According to mBJ, the lithium hafnium tungsten selenide Li2HfWSe6 (R3) (remark: doubtful) has a mean electron mass of 1.04 m_e.

At the PBE level, ZnMgSSe (P3m1) (+3% biaxial strain parallel to (0001)) shows a mean electron mass of 0.17 m_e.

At the PBEsol level, MgZnSc4O8 (F-43m) (on the lattice of MgZnGa4O8) shows a mean electron mass of 0.76 m_e.

According to SCAN, LiZnP (F-43m) (remark: doubtful: the result may have an error that comes from the set-up or the analysis) has a mean electron mass of 0.32 m_e.

According to LDA, diopside (MgCaSi2O6) (+1% biaxial strain parallel to (001)) has a mean electron mass of 0.45 m_e.

At the PBE level, the cadmium scandium indium oxide CdScInO4 (R3m) shows a mean electron mass of 0.24 m_e.

According to revTPSS, TiSi3O8 (C2/m) (remark: doubtful) has a mean electron mass of 2.41 m_e.

According to r2SCAN, AlB3N4 (Imm2) (at p = 1.5 GPa) has a mean electron mass of 0.50 m_e.